Computed values

Compound, Symmetry, Theory, Remark, Energy of mixing from Pb4S3Se and Sn4S3Se in the C2/m structure [meV/atom]
Sn3PbS3Se, "Cm, #8", DFT (PBEsol), doubtful: the cell and its end members may not have kept one structure, 2.182